Compound & Symmetry & System & Method & Result \\
\hline
CsCeSiS₄ (0 1 0) surface & Pnma & terminated by a half layer of S, with CsCeSiS₂ beneath & r2SCAN+rVV10 & highest filled level of the slab below the vacuum 4.36 eV; tensile surface stress averaged over directions -0.2 N/m \\
ordered Sn₀.₅Ge₀.₅Te (0 1 0) surface & Pm & terminated by a half layer of GeTe, with SnTe beneath & r2SCAN+rVV10 & surface energy 0.40 J/m2 \\